Calculated properties

compound; space group; functional; bulk modulus B [GPa]
AgRh2Te4; C2/m; r2SCAN+rVV10; 68
TiSi2N4; P2_1/m; r²SCAN; 190
Pd3Zn23; P-6; r²SCAN; 109
Ti2Co2SnTe; I-42d; r²SCAN; 149
Sc4InN3; P6_3/mmc; r²SCAN; 143
Ca2Al6O11; P42/mnm; r²SCAN; 204
Sc2CoGa; Fm-3m; r²SCAN; 93
LiFeIr3Al; P-6; r²SCAN; 207